Calculated properties

LiGeBO4 (I-4, no. 82), Be-for-B substitution (BeB) by r²SCAN with HSE06 band edges (remark: further charges may be stable) => E_ZPL (electron capture, initial charge 0) 5.09 eV, lattice relaxation energy for electron capture by the 0 charge state 1.34 eV, ⟨ħω⟩ (e⁻ capture, initial q = 0) 79 meV, S (Huang–Rhys, lower bound) for e⁻ capture at q = 0 17.0, classical electron capture barrier for charge state 0 2.62 eV, free-to-bound emission peak (radiative electron capture, initial q = 0) 3.75 eV